DFT results

Q: What does HSE06 on r²SCAN geometries give for a Ga atom (bonded to 4 O; 3.31 Å from the defect) at an O vacancy (charge +2; the missing O was bonded to 1 In, 1 Ga and 1 Zn; nearest metals Zn at 2.0 Å, In at 2.3 Å, Ga at 2.9 Å, Zn at 3.2 Å and Ga at 3.3 Å) in reduced-density amorphous InGaZnO4 (ρ = 4.75 g cm⁻³) (remark: such values missed their lab check; a learned potential made the glass)?
A: The quadrupole coupling C_Q of ⁷¹Ga is -25.8 MHz.